Calculated properties

Compound; Symmetry; System; Functional; Remark; Result
monoclinic Pt2Pd2Ni5; C2/m; -; DFT-PBEsol; -; volume per atom 12.5 A^3/atom
rhombohedral Y8GaTe4S3; R-3m; phosphorus replacing tellurium (site 1 of 2), 1 in 8; r²SCAN+SOC; -; density of states within about 0.4 eV of the Fermi energy 0.359 states/eV per atom
trigonal MgCdZn4O6; P3; neutral native cadmium interstitial, 36-atom cell; AM05; -; "theoretical maximum bandgap in the neighbourhood of the Fermi energy 0.536 eV; theoretical E_LUMO − E_HOMO 0.000 eV"
triclinic SnGeSe2S2; P1; -; r²SCAN+D3(BJ); -; "mass per unit volume 4.116 g/cm³; mean NN distance 2.309 Å; unit-cell parameter a 6.236 Å; cell parameter along the b axis 6.289 Å; c 8.631 Å; mean bond length at the Ge site for 4-fold coordination 2.298 Å"
Zr2PdSi2; P4/mbm; neutral Pd-on-Zr antisite, 40-atom cell; PBEsol+DMFT; -; "largest long-lived d-shell local moment in the paramagnetic state 0.026 μB; maximum short-time (τ = 0) d-shell moment 0.800 μB"
orthorhombic ZrCoSi2; Immm; niobium replacing zirconium (14-fold site), 1 in 8; DFT-PBEsol; doubtful: it relaxed to a cell whose proportions differ from the given one's by over 8%; density of states within about 0.4 eV of the Fermi energy 0.387 states/eV per atom
TiIrGa5; P4/mmm; -; DFT-PBEsol; -; "c33 190.7 GPa; c44 45.72 GPa; νH 0.346"
CsRbTe3; Cmc21; (110) surface, 13.7 Å film; DFT-HSE06; -; theoretical band gap 1.57 eV
TaW5Mo4; P4/mmm; (110) surface, 8.9 Å film; DFT-PBEsol; -; density of states within about 0.2 eV of the Fermi energy 0.802 states/eV per atom
GeSi2C3; Cm; -; DFT-PBEsol; -; volume per atom 11.3 A^3/atom
rhombohedral Ga4AlN2As3; R3m; neutral vacant nitrogen site (next to 4 Ga), 30-atom cell; DFT-PBEsol; doubtful: it relaxed to a cell whose proportions differ from the given one's by over 8%; density of states within about 0.4 eV of the Fermi energy 0.212 states/eV per atom
tetragonal LaInO(100) surface; P4/nmm; 4.0 Å film; HISS+SOC; doubtful: it includes the strain energy of another functional's geometry; surface formation energy 0.77 J/m^2
PuPt2Si2; Cmme; -; DFT-PBEsol; not the ground state; "density of states within about 0.4 eV of the Fermi energy 1.759 states/eV per atom; DOS spin polarization near EF 71.01 %; maximum local spin moment 4.932 μB"
tetragonal Ni5Ga2Si(100) surface; I4/mmm; 5.4 Å film; r²SCAN+rVV10; doubtful: it includes the strain energy of another functional's geometry; surface formation energy 2.05 J/m^2
monoclinic Rb5Cl4I(100) surface; C2/m; 20.5 Å film; LAK; doubtful: it includes the strain energy of another functional's geometry; surface formation energy 0.29 J/m^2
cubic MgAuIn; F-43m; silver replacing indium, 1 in 16; r²SCAN+D3(BJ); -; density of states within about 0.4 eV of the Fermi energy 0.399 states/eV per atom
orthorhombic La2AgCu(100) surface; Pmn21; 9.4 Å film; DFT-r2SCAN; -; density of states within about 0.2 eV of the Fermi energy 1.023 states/eV per atom
SrPdCuGe2; I-4m2; (100) surface, 8.6 Å film; DFT-r2SCAN; -; "mean NN distance 2.590 Å; vertical distance between the film's topmost and bottommost nuclei 6.862 Å; separation of the closest pair of atoms 2.445 Å"
rhombohedral Sr4PbO6; R-3c; -; DFT-PBEsol; -; "threshold energy for strong absorption (10 per micrometer) 3.014 eV; reflectance (589 nm) 16.41 %; real refractive index (589 nm) 2.362; imaginary part of the refractive index at 589 nm 0.008; real refractive index (193 nm) 2.166; imaginary part of the refractive index at 193 nm 1.074"
cubic MnRuNiAl; F-43m; iron replacing ruthenium, 1 in 8; DFT-r2SCAN; -; "density of states within about 0.4 eV of the Fermi energy 0.528 states/eV per atom; DOS spin polarization near EF 72.27 %; net spin magnetic moment per cell 32.47 μB; maximum local spin moment 3.438 μB"
La2Pd6B; R-3m; -; SevenNet-0 (machine-learned potential); doubtful: it relaxed to a cell whose proportions differ from the given one's by over 8%; "isotropic aggregate VP 4.128 km s⁻¹; aggregate shear-wave velocity VS 1.558 km s⁻¹; elastic-constant Debye temperature TD 202.3 K"
hexagonal HfAuAl; P-6m2; -; DFT-PBEsol; -; formation energy -0.59 eV/atom
orthorhombic Sc2Pt4AlGe(010) surface; Amm2; 3.5 Å film; optB88-vdW; -; work function Φ 3.00 eV
triclinic Ti2Sn3SSe9; P1; neutral vacant tin site (site 2 of 3), 30-atom cell; r²SCAN+D3(BJ); -; density of states within about 0.4 eV of the Fermi energy 0.348 states/eV per atom
tetragonal TaTi3V4Si4; I4mm; -; MS1; doubtful: it includes the strain energy of another functional's geometry; formation energy -0.62 eV/atom
orthorhombic HfGeO4(010) surface; P21212; 10.0 Å film; DFT-HSE06; -; surface formation energy 1.22 J/m^2
GeSiO4; P-421m; neutral Si vacancy, 24-atom cell; DFT-r2SCAN; -; "net spin magnetic moment per cell 3.994 μB; maximum local spin moment 0.571 μB"
Zr4AuSnC2; P-6m2; Pd substituting for Au, 1 in 4; DFT-HSE06; -; density of states within about 0.4 eV of the Fermi energy 0.431 states/eV per atom
In4AlP2Sb3; Imm2; -; DFT-HSE06; -; theoretical band gap 0.60 eV
tetragonal MgZr3Co2(110) surface; P4/mmm; 8.6 Å film; DFT-PBEsol; -; "density of states within about 0.2 eV of the Fermi energy 1.065 states/eV per atom; maximum local spin moment 0.000 μB; DOS spin polarization near EF 0.08 %"
La2Ir4NiGe3; P-4m2; Ag substituting for Ir (site 2 of 3), 1 in 12; DFT-r2SCAN; -; "unit-cell parameter a 4.228 Å; c 10.33 Å; mean dopant–neighbour distance over the 4 closest atoms 2.599 Å; volume change per atom 0.982 %"
SbSeCl; R-3m; sheet, 1 layer; PBEsol+D3(BJ); doubtful; electron affinity χ 5.42 eV